{"compound": "BaLuAl4Ge4", "space_group": "P2/m, No. 10", "method": "SevenNet-0 (machine-learned potential)", "G_Hill [GPa]": 14.35, "modulus of elasticity (Hill average) [GPa]": 39.68}